DFT results

Compound; Symmetry; Case; Method; Remark; Result
tetragonal ordered Hf0.5Ti1.5Pd(110); P4mm, #99; 4.4 Å thick; r2SCAN+rVV10; -; density of electronic states g(E) within roughly 0.2 eV on either side of the Fermi level 1.234 states/eV per atom
tetragonal PtNi3(100); I4/mmm, #139; 5.4 Å thick; optB88-vdW; -; vacuum work function 5.05 eV
orthorhombic TlCdBr3(001); Pnma, #62; 7.6 Å thick; PBEsol; -; surface formation energy 0.11 J/m2
tetragonal TiCoAl; I4mm, #107; -; BEEF-vdW; doubtful: it includes the strain energy of another functional's geometry; enthalpy of formation -0.43 eV/atom
trigonal Ru4IrCo9; P3m1, #156; -; MACE-MPA-0 (machine-learned potential); -; enthalpy of formation 0.11 eV/atom
Ta2W3S10; Cm; sheet, 2 layers; vdW-DF-C09; -; density of electronic states g(E) within roughly 0.2 eV on either side of the Fermi level 0.323 states/eV per atom
orthorhombic In2GaBAs4; Pmm2, #25; neutral Ga antisite on the B site, 32-atom cell, μi = μi(pure element); BEEF-vdW; doubtful: it includes the strain energy of another functional's geometry; defect formation energy -1.55 eV
AlSnO3; P-31m; Ge substituting for Al, 1 in 6; r²SCAN; -; "calculated maximum gap around the Fermi energy 2.002 eV; calculated E_LUMO − E_HOMO 0.000 eV"
tetragonal TiCuSn4(101); P4/mcc, #124; 6.3 Å thick; PBEsol; -; "average nearest-neighbor distance 2.674 Å; slab thickness between the outermost nuclei 4.817 Å; minimum atomic pair distance r_min 2.471 Å"
AlB2-type scandium diboride; -; substitutional Sr impurity at the Sc site, with 12.5% strontium; SG4; -; density of electronic states g(E) within roughly 0.4 eV on either side of the Fermi level 0.312 states/eV per atom
Hf2Zr2Co2In5; P2/m; neutral In-on-Hf antisite, 33-atom cell, from the pure elements; SCAN+rVV10; doubtful: it includes the strain energy of another functional's geometry; defect formation energy 1.51 eV
rhombohedral TaWMoCo9; R3m, #160; substitutional Zr impurity at the Ta site, substitution level 1/4; HSE06; -; density of electronic states g(E) within roughly 0.4 eV on either side of the Fermi level 0.403 states/eV per atom